| formula | system | functional | remark | result |
|---|---|---|---|---|
| V_C near the 4H-SiC/SiO2 interface, SiO2 on both polar faces | 6.4 Å deep in 4H-SiC from interface 1, SiO2 on the (0001) Si face, 4-fold Si-coordinated site | HSE06 | one site in one model | total spin magnetic moment (q = +2) 0.00 μB; nearest Si–Si spacing across the vacancy for q = +2 3.22 Å |
| O-vacancy defect near the interface of an amorphous Al2O3 film on amorphous InGaZn4O7 | site in the amorphous InGaZn4O7 film, 1.4 Å off interface 2, bonds to 2 indium and 2 zinc | HSE06 | one site in one model | total spin magnetic moment (q = 0) 0.00 μB; nearest Zn–Zn spacing across the vacancy for q = 0 2.51 Å |
| H interstitial close to the Si(110)/SiO2 interface | interface 1, 7.7 Å deep in Si, 2 bonded Si neighbours when charged +1, 1 when charged -1 | HSE06 | one site in one model | total spin magnetic moment (q = -1) 0.00 μB; nearest-neighbour distance of the H atom (H–Si), q = -1 1.7 Å; q_IAO(H), charge state -1 -0.25 e |
| V_O + F near the interface of a-SiO2 on a-InGaZnO4 | 1.3 angstroms inside the InGaZnO4 (amorphous) from interface 1 | HSE06 | one site in one model | total spin magnetic moment (q = +1) 0.00 μB; nearest-neighbour distance of the F atom (F–Ga), q = +1 1.901 Å; q_IAO(F), charge state +1 -0.52 e |
| an O vacancy with added NH near the interface of amorphous Al2O3 on amorphous InGaZnO4 | 2.0 Å into the amorphous Al2O3 from interface 1 | HSE06 | one site in one model | total spin magnetic moment (q = +3) 1 μB; Hirshfeld spin on the main spin-bearing atom, N, q = +3 0.57 μB |
| an extra Ru atom in hydrogenated amorphous silicon carbide (SiC:H) with 42% H | charge +2, mean over cells' lowest sites | r²SCAN | the glass is a bond-switching model | M_tot 0 μB |
| O dangling bond (backed by two Hf) with F in place of the O near the interface of amorphous HfO2 on monolayer WSe2 | 1.5 angstroms inside the HfO2 (amorphous) from interface 1 | HSE06+D3(BJ) | one site in one model | total spin magnetic moment (q = 0) 0.00 μB; nearest-neighbour distance of the F atom (F–Hf), q = 0 2.076 Å; q_IAO(F), charge state 0 -0.48 e |
| an O vacancy near the interface of amorphous Al2O3 on amorphous In3GaZn2O8 | 2.0 Å into the amorphous Al2O3 from interface 1, at a site bonded to 2 Al + 1 In | HSE06 | one site in one model | total spin magnetic moment (q = +1) 1 μB; min. Al-In distance across vacancy (charge state +1) 3.56 Å; Hirshfeld spin on the main spin-bearing atom, In, q = +1 0.49 μB |